Calculations on the removal of one surface atom as SiBr2(g) on Br-covered Si(100) at 8.5 Br atoms/nm², starting from the clean p(2×2) buckled-dimer surface (A = 1.18 nm² per surface cell) with HSE06//r2SCAN+rVV10 (remark: not checked against measurements; a rebuilt layer, which a real surface needn't reach; an upper bound) yield a removal energy (at the easiest site found, with any ligands taken from the surface) of 0.69 eV.
With scalar-relativistic LDA, we obtain for an isolated neutral Cr–As atom pair (state: lowest found, energy reference: free atoms) (remark: not checked against measurements) an interaction energy (1.2 Å apart) of 39.42 eV, an interaction energy (1.3 Å apart) of 24.04 eV, an interaction energy (1.4 Å apart) of 14.04 eV, an interaction energy (1.5 Å apart) of 7.380 eV, an interaction energy (1.6 Å apart) of 3.062 eV and an interaction energy (1.8 Å apart) of -1.372 eV.
Calculations on an O atom (bonded to 2 Ga and 1 Zn; 3.33 Å from the defect) at interstitial H (charge +1; as a hydroxyl; nearest metals Ga at 2.3 Å, Zn at 2.5 Å, Zn at 2.9 Å, In at 3.0 Å and In at 3.1 Å) in amorphous In-Ga-Zn-O (In:Ga:Zn = 2:2:1) with HSE06 on r2SCAN geometries (remark: such values missed their lab check; a learned potential made the glass) yield a quadrupole coupling C_Q of ¹⁷O of 5.67 MHz.
With rev-vdW-DF2, we obtain for solid Co(tmeda)(hfac)2 (molecular crystal, space group P21/c, 4 formula units per primitive cell) a mean Co-O bond length of 2.029 Å, a mean Co-N bond length of 2.171 Å, a shortest intermolecular F-H contact of 2.38 Å, a shortest intermolecular F-F contact of 2.90 Å and a shortest intermolecular O-H contact of 2.70 Å.
Calculations on the bcc Nb Σ19[-111](532) STGB with r2SCAN (remark: may depend on the cell's size) yield a radius of the largest interstitial hole, to the nearest nucleus of 2.01 Å.
Calculations on the reaction Ru(OH)* + H* → Ru* + H2O* on Al-terminated RuAl(100) with optB88-vdW//rev-vdW-DF2 (remark: the same calculation in rev-vdW-DF2 missed its lab check; a lower path, on which other bonds change too, may exist) yield an activation barrier from the separately adsorbed reactants of 1.32 eV.
Calculations on an O atom (neighbours Zn at 1.92 Å (which has 4 O), Zn at 1.95 Å (4 O), In at 2.16 Å (5 O), In at 2.60 Å (5 O)) in a-InGaZnO4 (cooling rate 270 K/ps) (quenched sample #4, defects: none, rearranged to lower energy, broadening: 1 eV, energy calibration: measured ZnO peak) with LAK with a full core hole on r2SCAN geometries (remark: such values missed their lab check; a learned potential made the glass) yield an onset of the O K-edge absorption (where the cross-section reaches 0.25 Mb) of 531.32 eV, a centroid of the O K-edge absorption (over 528 to 548 eV) of 538.44 eV, a peak energy of the O K-edge absorption (1st of 3 peaks) of 533.3 eV, a peak energy of the O K-edge absorption (2nd of 3 peaks) of 537.2 eV and a peak energy of the O K-edge absorption (3rd of 3 peaks) of 545.5 eV.
Calculations on a 3-atom Pt cluster on Cu(111) (unreacted with the surface) with PBEsol (remark: the same calculation in r2SCAN+rVV10 missed its lab check) yield an energy of the heaped or upright form less the flat-lying form of 1.83 eV.
Calculations on an N atom (in C2H9N2Si; bonded to 2 C and Si) of the adsorbed product of the step N-SiH(NMe2)2* + NH3 → N-SiH(NH2)(NMe2)* + HNMe2 (earlier: SiH(NMe2)3 binds at N-H and loses NMe2 as HNMe2) on β-Si3N4(0001) surface with 6.0 NH2 and 6.0 NH groups per nm² (adsorption density 0.67 nm⁻²) with PBEsol ΔSCF on r2SCAN+rVV10 geometries (remark: its lab check passed, but had no case like this; the product may have lower forms) yield a core-level N 1s binding energy (from the vacuum level of the adsorbate-free surface, calibrated to one measured line) of 402.74 eV and a core-level N 1s binding-energy shift (relative to the substrate's own line) of 2.19 eV.
Calculations on Ti solute at the Σ7(0001) twist GB in hcp Ru (replacing Ru, 2.26 solute atoms per nm²) with PBEsol + Landauer transport (remark: the same calculation in r2SCAN missed its lab check on pure metals' clean boundaries; the solute changed the boundary's structure; may not be converged) yield a specific resistance added to the clean boundary's of 0.051 fΩ m², a specific resistance of 0.676 fΩ m², a mean electron reflection probability of 53.1 % and a Landauer conductance per area of 0.7858 ×10¹⁵ S/m².
Calculations on the complex formed by H in an interstitial position and F in an interstitial position in monoclinic HfO2 (net spin moment: 1 μB for charge +1, 0 μB for charge 0) with HSE06 (remark: such barriers missed their lab check, and real ones can be far lower) yield a classical capture barrier from the configuration-coordinate curves (electron capture at charge +1) of 1.36 eV.
With r2SCAN, we obtain for V_Si on the Sc/Si-terminated (001) surface of CrB-type ScSi (ideal truncation of the bulk crystal) (remark: this method missed its lab check on pure metals' adatoms; may include the magnetism of the slab's underside; uses lower magnetic states in which it wasn't relaxed) a migration barrier (along [100]) of 1.47 eV, an activation energy of diffusion, formation plus migration (along [100], stoichiometric crystal at 300 °C) of 2.23 eV, a migration barrier (across [100]) of 2.16 eV and an activation energy of diffusion, formation plus migration (across [100], stoichiometric crystal at 300 °C) of 2.93 eV.
Calculations on 8 ML WSe2 in the AbA BcB CaC AbA BcB CaC AbA BcB stacking arrangement (stacking notation starts at the bottom, capitals mark anions) with rev-vdW-DF2 with spin-orbit coupling (remark: not checked against measurements) yield a mean electrostatic potential at layer 8's atoms minus layer 7's (from the bottom) of -61.7 mV.
With LAK with a full core hole on r2SCAN geometries, we obtain for an O atom (neighbours Zn at 1.91 Å (which has 4 O), Zn at 1.92 Å (5 O), In at 2.14 Å (6 O)) in amorphous In-Ga-Zn oxide (In:Ga:Zn = 1:1:2) (defect-free, quenched sample 4, 1 eV broadening, energy scale calibrated to ZnO's measured peak) (remark: not checked against measurements; a learned potential made the glass) a peak cross-section of the O K-edge absorption (1st of 2 peaks) of 1.05 Mb and a peak cross-section of the O K-edge absorption (2nd of 2 peaks) of 0.62 Mb.
Calculations on the gas-phase ion-pair formation e⁻ + Sn(OH)(Me-amd) → Sn(OH)⁺ + Me-amd⁻ + e⁻ (Me-amd: N,N'-dimethylacetamidinato) with r2SCAN-D4//ωB97X-D3(BJ) (remark: not checked against measurements) yield a thermochemical threshold energy at 0 K of 8.58 eV.
Calculations on a (100)-oriented NbAl3 surface in I4/mmm (D022 structure, 15.3 Å slab, relaxed in the 1×1 cell, cut between atomic planes 1.92 Å apart, with Nb and Al outermost on both sides, for the outermost Al atom) with r2SCAN yield an outward displacement from the bulk site of 0.00 Å, a lateral displacement from the bulk site of 0.07 Å, a Bader charge of 0.05 e and a shortest Al-Al distance of 2.689 Å.
With HSE06, we obtain for Ru4Al3B2 in P4/mmm (DFT-r2SCAN optimised crystal structure) a mean Fermi velocity of 6.46 ×10⁵ m/s.
Calculations on the formation of Si(OH)(CH3)3 and SiF3(OH) from Si(CH3)3(OSiF3) and H2O in aqueous solution (solutes in molecular (undissociated) form, 1 M in pure water, implicit solvation only) with ωB97M-V/C-PCM//B3LYP-D4 (remark: checked against only a few measurements) yield a Gibbs energy of reaction at 25 °C of 12.1 kJ/mol.
With r2SCAN-D4//ωB97X-D3(BJ), we obtain for the gas-phase dissociative ionization e⁻ + SiCl(OEt) → Si(OEt) + Cl⁺ + 2 e⁻ (remark: not checked against measurements) a thermochemical threshold energy at 0 K of 17.65 eV.
Calculations on the gas-phase dissociation IrCl3 → IrCl2 + Cl with B2GP-PLYP-D3(BJ)//ωB97X-D3(BJ) (remark: not checked against measurements) yield a bond dissociation energy at 0 K of 2.49 eV.
With r2SCAN+rVV10, we obtain for the reaction AsHC(CH3)3* → AsH2* + CH2C(CH3)2(g) (β-hydride elimination; the group's β H atom goes to the As atom that bore the alkyl) at the two atoms of one dimer (Ge-AsHC(CH3)3 and Ge-H) on otherwise H-covered Si(001)-2×1, with its top layer of Ge (2.36 nm² cell) (remark: not checked against measurements) a reaction energy (to the separated products) of 1.17 eV, a reaction energy (to the adsorbed products, before desorption) of 0.98 eV and a desorption energy of the gaseous product of 0.19 eV.
With r2SCAN + transition-state theory, we obtain for H at an interstitial site in amorphous In-Ga-Zn oxide (In:Ga:Zn = 1:4:1 at. ratio) (structure 6, 174 atoms per cell) (remark: a learned potential made the glass; not checked against measurements) a ratio of the proton's diffusivity to the deuteron's (at 100 °C) of 1.6, a ratio of the proton's diffusivity to the deuteron's (at 200 °C) of 1.5, a ratio of the proton's diffusivity to the deuteron's (at 300 °C) of 1.5 and a ratio of the proton's diffusivity to the deuteron's (at 400 °C) of 1.5.
With r2SCAN, we obtain for the F-43m GaAs host with magnesium incorporated at 3.12% of the gallium lattice positions (6.9×10²⁰ cm⁻³) (periodically doped with neutral impurities, r2SCAN cell parameters from before doping) (remark: the same calculation in HSE06 missed its lab check) a change from spin-orbit coupling in the optical effective mass (undoped host with as many holes in rigid bands) of 23 %.
Calculations on polar orthorhombic (Pca21) ZrO2 with Ca on 3.12% of the cation sites and compensating vacancies on 1.56% of the O sites (Zr31CaO63 SQS supercell, one configuration, matched to the polar phase's (111) plane at -2% biaxial strain, own lowest-energy orientation) with r2SCAN+rVV10 yield a mean Bader charge of Ca of 1.58 e, a mean Bader charge of Zr of 2.68 e and a mean Bader charge of O of -1.34 e.